Computed values

compound, space group, functional, G [GPa], E [GPa]
monoclinic Mn3(AsO4)2, P2_1/c, r2SCAN+U, 33, 88
monoclinic Mo5Al13, C2/m, DFT-r2SCAN, 107, 260
monoclinic Ba3IrO6, P2_1/c, DFT-r2SCAN, 25, 68
triclinic MgV3O6, P1, r2SCAN+U+rVV10, 81, 206
monoclinic KV2O5, P2_1/c, DFT-r2SCAN, 12, 33
tetragonal Zr6Pd2Au, I4/mmm, DFT-r2SCAN, 49, 131
LiSm2Ni2, P4/mbm, DFT-PBEsol, 24, 64
triclinic Na8Au2Te5Cl30, P-1, DFT-r2SCAN, 4, 10
NbNi8, I4/mmm, DFT-r2SCAN, 92, 242
ZnAl2As2Te, Pmn21, DFT-r2SCAN, 37, 94
orthorhombic KLaCu2Sb2S6, Pmn2_1, r2SCAN+rVV10, 20, 51
TiRe, Pm-3m, DFT-r2SCAN, 79, 214